Simulation summary

According to r2SCAN, the V_Y–N_i pair in hexagonal YAl3 (space group P6_3/mmc) (in a hole beside the vacant site) (remark: not checked against measurements) has a formation energy relative to that of another arrangement of the same pair of -0.25 eV, a formation energy relative to that of N's most stable site (extreme Al-rich limit, where a native defect costs no energy) of 0.23 eV, a formation energy relative to that of N's most stable site (extreme Y-rich limit, where a native defect costs no energy) of 3.77 eV and a formation energy relative to that of N's most stable site (chemical potentials midway between their two extremes) of 2.00 eV.